crystal & symmetry & system & functional & remark & result \\
\hline
vacant Si site holding 2 added H near the interface between amorphous SiO2 and the amorphous InGaZnO4 beneath it & - & a-SiO2 side of interface 1, d = 1.8 Å & HSE06 hybrid DFT & one site in one model; this method missed its lab check & isotropic O-17 hyperfine coupling of the atom with the most spin (charge state +1) -49.9 MHz \\
amorphous mixed oxide of indium, gallium and zinc in the atomic proportions 3:1:1 & - & O atom (bonded to 4 In; 2.68 Å from the defect) at an O vacancy with one H 2.7 Å away (charge -1; as H on metal; the missing O was bonded to 4 In; the metals nearest to the vacant site are In at 1.9 Å, In at 2.3 Å, In at 2.6 Å, In at 2.7 Å and In at 2.8 Å) & r2SCAN meta-GGA & such values missed their lab check; a learned potential made the glass; it may ionize in a larger cell; metals trap two of the electrons, and in HSE06 such forms are almost never as stable as charge +1 & quadrupole coupling C_Q of ¹⁷O 3.17 MHz; field-gradient asymmetry η 0.51 \\
subsurface interstitial F under the Mo/Si-terminated tetragonal MoSi2(110) surface & - & the most weakly bound atom of an adsorbed layer of 5.6 F atoms/nm² (3 per cell), with the others left on the surface, most stable site 2.15 to 4.3 Å deep & BEEF-vdW on rescaled rev-vdW-DF2 geometries & the same calculation in rev-vdW-DF2 missed its lab check on pure metals; run without spin, though it may be magnetic; metastable, as a structure with a displaced host atom lies over 1 eV lower & energy relative to F on the surface 5.21 eV \\
aqueous oxidation of the Si-H bond of SiH-H on an edge of a ten-atom cage cut from silicon and capped with H, as on a (100) face (a cluster model of silicon) by peracetic acid with HF & - & 3 extra waters included explicitly, relative to the preassociated etchant at 1 M, single-step oxidation path & ωB97M-V/SMD//B3LYP-D4 & this method missed its lab check & Gibbs energy of the reactant complex relative to the separated reactants (25 °C) 25.6 kJ/mol; Gibbs energy of the transition state relative to the separated reactants (Si-O forms, H-O forms, Si-H breaks, O-O breaks and 4 H transfers, 25 °C) 132.9 kJ/mol; Gibbs energy of the product complex relative to the separated reactants (25 °C) -394.0 kJ/mol \\
amorphous In-Ga-Zn oxide (In:Ga:Zn = 5:1:6) & - & In atom (bonded to 6 O; 2.67 Å from the defect) at interstitial H (charge +1; as a hydroxyl; nearest metals In at 2.4 Å, Zn at 2.5 Å, In at 2.6 Å, In at 2.7 Å and In at 3.0 Å) & HSE06 on r2SCAN geometries & such values missed their lab check, which had only other elements; a learned potential made the glass & quadrupole coupling C_Q of ¹¹⁵In 250 MHz \\
alpha-quartz SiO2 & P3221 & Sn on Si's site next to a vacancy of Si, in its lowest form at each charge & HSE06 hybrid DFT & depends on the cell's size; not checked against measurements & change in formation energy at a hydrostatic volume change of -1.5% (charge 0) -17 meV; change in formation energy at -2% biaxial strain in the (001) plane (charge 0) 95 meV; change in formation energy at -1% strain under uniaxial stress along [100] in the most favourable orientation (charge 0) -13 meV \\
4H polytype SiC(11-20), adsorbed H coverage 14.9 nm⁻² on the initially clean surface & - & 1.07 nm^2 surface supercell & r2SCAN+rVV10 & from a provisional projection & mean ICOHP of the intact back bonds to C before the modification (surface Si bonded to 1 H of the added atoms) -8.54 eV; mean ICOHP of the intact back bonds to C after the modification (surface Si bonded to 1 H of the added atoms) -7.07 eV \\
clean AlN(10-10) surface & - & ordered monolayer of the amine C10H6F17N (R-NH2 → RNH2*, R = 1H,1H,2H,2H-perfluorodecyl), molecules packed at 3.24 per nm², 1 to a cell & BEEF-vdW on rev-vdW-DF2 geometries & this kind of calculation missed its lab check; such changes were mostly too negative; protons moved, so the layer isn't quite the equation's product & change in work function on coating (the step in the vacuum level, with no band bending) 0.33 eV \\
F at an O vacancy near the interface of a HfO2/SiO2 stack on Si(001) & - & 0.1 Å into the amorphous SiO2 from interface 1, the upper (001) face of silicon against SiO2 & HISS & one site in one model; the same calculation in HSE06 missed its lab check & transition level above valence band of Si (+1/-1) 1.18 eV \\
Al & Fm-3m & randomly placed Pt atoms on Al sites, 12.0 per 100 lattice sites, atoms at rest, averaged over directions & PBEsol + Kubo-Greenwood & - & residual resistivity 34.5 μΩ cm; residual resistivity per defect concentration 2.9 μΩ cm per % of sites \\
CaTiO3 in the perovskite structure with 1 H_i and 1 Ti-site In per 8 f.u. & - & relaxed to zero stress, lowest-energy configuration sampled, SG P1 & r2SCAN+rVV10 & not checked against measurements & calculated band gap 2.76 eV \\
zircon-type hafnium orthosilicate & - & lanthanum–boron complex (La_{Hf}–B_{Si}), charge 0, Cs symmetry, local vibrational mode: the 2nd highest of 3 & r2SCAN meta-GGA & its lab check passed, but had no case like this; may lie within the host's longitudinal optical band & isotope shift of the harmonic wavenumber (¹⁰B in place of ¹¹B at the defect's B) 27.5 cm-1 \\
V_O with added S near the a-HfO2/a-InGaZn4O7 interface & - & a-HfO2 side of interface 1, d = 0.2 Å & r2SCAN meta-GGA & one site in one model; one charge is only metastable; the defect moves or rebonds away from this site; includes a wider rearrangement of the stack; its depth differs with its charge; the same calculation in HSE06 missed its lab check & transition level above valence band of amorphous InGaZn4O7 (+4/+3) 2.05 eV; transition level above valence band of amorphous InGaZn4O7 (+4/0) 1.40 eV \\
P21/c ZrO2 with 6.25% of the cations replaced by Ba and 12.5% by Ta & - & zero pressure, one Zr26Ta4Ba2O64 SQS & r2SCAN+rVV10 & - & monoclinic angle 98.4 degrees; volume per cation site 35.65 Å³ \\
Al-doped m-ZrO2 (P21/c), 12.5 cat% Al, with 3.12% compensating O vacancies & - & coherent with the (001) plane of the polar phase at -2% biaxial strain, in its own most stable orientation, one SQS supercell (Zr28Al4O62) & r2SCAN+rVV10 & not checked against measurements & mean static permittivity (at fixed strain) 21.9; static permittivity normal to the film (at fixed strain, with its long axis along the film's normal and its twofold axis in the film's plane) 16.6; mean optical permittivity 4.73; lowest principal static permittivity (at fixed strain) 16.2; middle principal static permittivity (at fixed strain) 19.5; highest principal static permittivity (at fixed strain) 30.2 \\
C_Ga defect near the interface of Si3N4 with the polar faces of GaN & - & depth 3.7 Å in the GaN, Ga-polar (0001) face against Si3N4, interface 1 & HISS & one site in one model; the same calculation in HSE06 missed its lab check & transition level above valence band of GaN (+2/+1) 1.22 eV; transition level above valence band of GaN (+1/0) 3.02 eV \\